Simulation summary

We ran BLYP on CuFeGa₂Ir₂Ti₂ (P4̄m2) (P4̄m2-ordered, unlike-pair fraction 100%) and found that its magnetic moment per atom is 0.01 μB per atom.
When Mo₂NbSe₈W (Imm2) is calculated with TM (remark: doubtful: it includes the strain energy of another functional's geometry), the formation enthalpy is -0.74 eV atom⁻¹.
We ran DFT-r2SCAN on ZrNbCAs (P-3m1) and found that its lattice constant a is 3.407 Å, its c is 24.41 Å, its density ρ is 7.336 g/cm3, its average nearest-neighbor distance is 2.400 Å, its minimum first-shell coordination distance d_min of Nb is 2.260 Å and its d_max from Nb to its first coordination shell is 2.278 Å.
We ran DFT-PBEsol on Ag₃PSe₄ (Pmn2₁) ((001) biaxial strain, ε = +1.5%) and found that its energy difference ΔE with respect to the unstrained lattice is 2.733 meV per atom and its average in-plane stress (tensile positive) is 1.268 GPa.
When Sr2OTe (P4/nmm) is calculated with MGGAC, the CBM effective mass is 0.37 mₑ.
When CsI₅Rb₄ (Immm) is calculated with DFT-PBEsol, the CBM effective mass is 0.33 mₑ.
When AlCoRu₂ (P4/mmm) is calculated with DFT-r2SCAN, the cell volume per atom is 13.0 Å³ per atom.
When Ge₂Li (R3̄m) is calculated with rSCAN, the D(E) averaged from about 0.2 eV below to about 0.2 eV above E_F is 0.316 states/eV per atom and the ⟨v_F⟩ is 7.234 10⁵ m/s.
When RuV₂ (I4/mmm) is calculated with DFT-r2SCAN, the D(E) averaged from about 0.2 eV below to about 0.2 eV above E_F is 0.700 states/eV per atom, the ⟨v_F⟩ is 4.275 10⁵ m/s, the polycrystalline shear modulus in the Voigt-Reuss-Hill approximation is 112.3 GPa, the isotropic Young's modulus in the Voigt–Reuss–Hill (VRH) scheme is 293.3 GPa, the elastic modulus C11 is 434.5 GPa and the elastic modulus C12 is 178.6 GPa.
We ran DFT-HSE06 on a sheet of Ge2Bi2S5 (on the lattice of Ge2Bi2Se5) and found that its valence band maximum below the vacuum level is 6.32 eV.
When Cu3AgCd2Si2Se8 (C2) is calculated with DFT-PBEsol (remark: doubtful: the gap is so narrow that the bands may be inverted), the CBM effective mass is 0.05 mₑ.
We ran DFT-PBEsol on AsBaO₃ (Fm3̄m) and found that its cell volume per atom is 13.0 Å³ per atom.